DFT results

monoclinic PtSe4 (P2_1/c, monoclinic) | r2SCAN+D4 | shear modulus: 19 GPa | Young's modulus: 48 GPa
hexagonal Ta3SiC2 (P6_3/mmc, hexagonal) | r2SCAN meta-GGA | shear modulus: 104 GPa | Young's modulus: 276 GPa
orthorhombic InGa3Ge2S2 (P222_1, orthorhombic) | r2SCAN meta-GGA | magnetic moment: 0.00 μB/atom
SrPu2O4 (Pnma) | r2SCAN meta-GGA | volume: 15.6 Å³/atom
tetragonal La2Se3 (I-42d, tetragonal) | HSE06 hybrid DFT | calculated band gap: 2.28 eV [expt.: La2Se3 (I-43d): band gap = 2.3 eV]
orthorhombic Y2RuIr(111) (Pmma, orthorhombic) | r2SCAN meta-GGA | surface energy: 1.34 J/m2
trigonal Li2Y(BH4)S2 (P3, trigonal) | r2SCAN0 | magnetic moment: 0.00 μB/atom
Ba2Pd2Zn (Immm) | r2SCAN meta-GGA | magnetic moment: 0.00 μB/atom